Calculated properties

Task: estimate the PBEsol result for FeCoPt<sub>6</sub> (I4/mmm, tetragonal).
Answer: magnetic moment 0.8 Bohr magnetons per atom

Q: What does r²SCAN+rVV10 give for CaVI4 (P2/m)?
A: The magnetic moment is 0.5 Bohr magnetons per atom.

Q: What does PBEsol give for Ru<sub>3</sub>CoAgAl<sub>4</sub> (Fmm2, orthorhombic) (+3.6% biaxial (001) strain at constant perpendicular cell length)?
A: The magnetic moment is 0.3 Bohr magnetons per atom.

Task: estimate the r2SCAN result for Mn<sub>3</sub>Cu<sub>2</sub>Zn<sub>3</sub> (Immm, orthorhombic).
Answer: magnetic moment 1.4 Bohr magnetons per atom

Q: What does r2SCAN give for FePtGa<sub>2</sub> (P4/mmm, tetragonal) (remark: doubtful: it relaxed to a cell whose proportions differ from the given one's by over 8%)?
A: The magnetic moment is 0.6 Bohr magnetons per atom.

Q: What does r2SCAN give for MnCo<sub>3</sub>Al<sub>2</sub> (P-3m1, trigonal)?
A: The magnetic moment is 0.8 Bohr magnetons per atom.

Task: estimate the HISS result for FeCo<sub>4</sub>Pt (P6/mmm, hexagonal) (remark: doubtful: the run may have ended in a false, metastable or unconverged electronic or spin state).
Answer: magnetic moment 1.8 Bohr magnetons per atom

Task: estimate the TM result for Pd<sub>9</sub>NiAg<sub>2</sub> (P4/mmm, tetragonal) (-3% biaxial (001) strain at constant perpendicular cell length) (remark: doubtful: the k-mesh, or the interpolation on it, may be too coarse).
Answer: magnetic moment 0.1 Bohr magnetons per atom